{"formula": "monoclinic ordered LiBiSe₀.₇₅S₀.₂₅", "sg": "Cm", "xc": "BLYP", "computed band gap [eV]": 0.00}
{"formula": "AgTeO3", "sg": "C2/m", "xc": "PBEsol+D3", "computed band gap [eV]": 0.00}